DFT results

Compound & Functional & Remark & Result \\
\hline
amorphous niobium titanium oxide (Nb0.51Ti0.49O2.255) & r2SCAN with HSE06's shift & a learned potential made the glass & theoretical Tauc-plot optical bandgap 4.08 eV; refractive index at a wavelength of 633 nm 2.304 \\
amorphous lanthanum hafnium tantalum oxide (La0.67Hf0.25Ta0.08O1.705) & r2SCAN with HSE06's shift & a learned potential made the glass & theoretical Tauc-plot optical bandgap 5.09 eV; refractive index at a wavelength of 633 nm 2.086 \\
amorphous La36.6Si5O45.6N12.9 & r2SCAN with HSE06's shift & a learned potential made the glass & theoretical Tauc-plot optical bandgap 3.34 eV; refractive index at a wavelength of 633 nm 2.192 \\
amorphous hafnium zirconium lutetium aluminum oxide (Hf0.71Zr0.11Lu0.1Al0.08O1.91) & r2SCAN with HSE06's shift & a learned potential made the glass & theoretical Tauc-plot optical bandgap 5.49 eV; refractive index at a wavelength of 633 nm 2.049 \\
amorphous tantalum titanium tellurium oxide (Ta0.5Ti0.2Te0.3O2.25) & r2SCAN with HSE06's shift & a learned potential made the glass & theoretical Tauc-plot optical bandgap 3.91 eV; refractive index at a wavelength of 633 nm 2.176 \\
amorphous Hf27.9La7.4O60.1N4.5 & r2SCAN with HSE06's shift & a learned potential made the glass & theoretical Tauc-plot optical bandgap 4.35 eV; refractive index at a wavelength of 633 nm 2.118 \\
amorphous Zr50Ti21Ta19Si10 oxide & r2SCAN with HSE06's shift & a learned potential made the glass & theoretical Tauc-plot optical bandgap 4.51 eV; refractive index at a wavelength of 633 nm 2.115 \\
amorphous Te-Si (41 at.% Si, balance Te) & r2SCAN with HSE06's shift & a learned potential made the glass; this method failed a lab check: Tauc gap, between like materials & theoretical Tauc-plot optical bandgap 1.18 eV \\